According to hybrid DFT (HSE06), Al1 B4 N5 in #119 (at p = 10 GPa) has a calculated smallest valence-to-conduction band gap at the same k-point of 5.121 eV.

At the Tersoff (force field) level, zinc oxide (ZnO) in #156 (-1.2% equibiaxial strain in (0001)) shows a lowest zone-center optical phonon frequency (negative if imaginary) of 23.43 cm^-1.

According to MACE-MPA-0 (machine-learned potential), RhNiHg2 in P4/mmm (remark: doubtful: it relaxed to a cell whose proportions differ from the given one's by over 8%; without LO-TO splitting) has a highest optical phonon frequency at Γ of 166 cm^-1.

According to hybrid DFT (HSE06), ScBiO3 in Cc has a calculated E_g of 3.76 eV.

At the hybrid DFT (HSE06) level, rock-salt vanadium carbide in #225 (+2.25% shear, axes [110] and [001]) (remark: without LO-TO splitting) shows a highest optical phonon frequency at Γ of 560 cm^-1.

According to DFT (PBEsol), Ba2 Cd1 H6 in #225 has a volume of 14.3 Å³/atom.

At the PET-MAD-S 1.6 (machine-learned potential) level, ordered NbW0.5Mo0.5 in #12 shows a bulk modulus K of 162 GPa.

At the HSE06+BSE level, ordered LiGaSe1.5Te0.5 in #5 shows a n_BSE(589 nm) of 2.875.

At the DFT (PBEsol) level, SrPbHf2O6 in Imm2 (+2% uniaxial strain along [001]) shows an energy relative to the unstrained structure of 3.779 meV per atom and a longitudinal stress in uniaxial tension (+) or compression (−) of 4.420 GPa.

According to DFT (PBEsol), ordered BaHf0.5Zr0.5P2 in #10 has a Debye temperature from elastic constants of 319.6 K.

At the DFT (PBEsol) level, In1 P1 S3 Se1 in #1 (uniaxial [001] strain of +3%) shows a lowest zone-center optical phonon frequency (negative if imaginary) of 61.65 cm^-1, an average high-frequency dielectric constant of 6.393 and a directionally averaged long-wavelength refractive index of 2.528.

According to hybrid DFT (HSE06), Au1 Cu2 In1 in #123 has a DOS near E_F (about ±0.2 eV) of 0.231 states/eV per atom.

According to EAM (force field), Co1 Ta3 in #123 has a VRH shear modulus G of 51.71 GPa, an E_Hill of 140.1 GPa, an elastic tensor component C11 of 192.4 GPa, an elastic tensor component C12 of 151.6 GPa, an elastic tensor component C13 of 140.2 GPa and an elastic tensor component C33 of 202.8 GPa.

At the hybrid DFT (HSE06) level, Be2 Cd3 S1 Te4 in #44 (at p = 2 GPa) shows a calculated smallest valence-to-conduction band gap at the same k-point of 1.927 eV.

According to hybrid DFT (HSE06), Ru2RhAl3 in P4/mmm (remark: without LO-TO splitting) has a highest optical phonon frequency at Γ of 366 cm^-1.

According to hybrid DFT (HSE06), Ag1 Te1 Tl1 in #62 (+1.6% equibiaxial strain in (001)) has a longest Te–X distance (X = first-shell neighbor) of 3.112 angstrom and a strain perpendicular to the (001) plane of -2.230 %.

According to LDA (VWN), TaNb5S6 in P-31m (+3% biaxial strain in the (0001) plane, other dimensions held) has a DOS near E_F (about ±0.4 eV) of 0.668 states/eV per atom.

At the hybrid DFT (HSE06) level, ordered Cd0.5Zn0.5S0.75Se0.25 in #35 shows a volume of 23.4 Å³/atom.

At the MACE-MPA-0 (machine-learned potential) level, Ba2 Cu1 N1 Ru1 in #123 shows a VRH shear modulus G of 15.63 GPa, an E_Hill of 41.28 GPa, an elastic tensor component C11 of 59.67 GPa, an elastic tensor component C12 of 10.04 GPa, an elastic tensor component C13 of 18.29 GPa and an elastic tensor component C33 of 177.7 GPa.

According to rev-vdW-DF2, Cs2 Pd3 Se4 in #69 has a volume of 28.9 Å³/atom.

At the DFT (PBEsol) level, Ca1 O6 Pb2 W1 in #12 shows a hole conductivity effective mass (directional harmonic mean) of 0.773 m_e, a VRH shear modulus G of 35.94 GPa, an E_Hill of 97.55 GPa, a frequency of the highest optical mode at Γ in the computed cell of 789.1 cm^-1, an isotropic Poisson ratio (VRH) of 0.357 and a longitudinal sound velocity v_l (polycrystalline) of 4.309 km/s.

At the DFT (r2SCAN) level, ordered Sc0.5Al0.5N in #141 (+0.75% equibiaxial strain in (001)) shows an energy relative to the unstrained structure of 1.244 meV per atom and an average in-plane normal stress (+ tensile, − compressive) of 2.912 GPa.

According to hybrid DFT (HSE06), Ag1 Ba1 Bi1 Ca1 in #216 has a calculated E_g of 0.21 eV.

At the DFT (PBEsol) level, K2SrSnS4 in I-42m (-4.5% biaxial strain in the (001) plane, other dimensions held) shows a calculated E_g of 2.30 eV.